DFT results

| Crystal | Space group | System | Method | Result |
|---|---|---|---|---|
| Ga2NP | R3m | - | DFT-PBEsol | lattice parameter along the a axis 3.510 angstrom; c-axis length 17.48 angstrom; density 4.926 g/cm³; ⟨dNN⟩ 2.064 angstrom |
| Fe3Ni2 | C2/m | +1.2% biaxial strain in the (100) plane | DFT-PBEsol | lattice parameter along the a axis 11.39 angstrom; cell parameter along the b axis 4.021 angstrom; c-axis length 2.452 angstrom; density 8.623 g/cm³ |
| ordered Zr0.4Ti0.6N | R-3m | - | DFT-PBE | lattice parameter along the a axis 3.113 angstrom; c-axis length 37.98 angstrom; density 6.189 g/cm³; ⟨dNN⟩ 2.179 angstrom; minimum distance from Zr to its nearest neighbors 2.260 angstrom; longest Zr bond length in the first coordination shell 2.262 angstrom |
| ordered Mg0.2Zn0.8O | R3m | +1.5% biaxial strain parallel to (0001) | DFT-PBE | lattice parameter along the a axis 3.321 angstrom; c-axis length 39.52 angstrom; density 4.828 g/cm³; ⟨dNN⟩ 2.007 angstrom; minimum distance from Mg to its nearest neighbors 1.997 angstrom; longest Mg bond length in the first coordination shell 2.005 angstrom |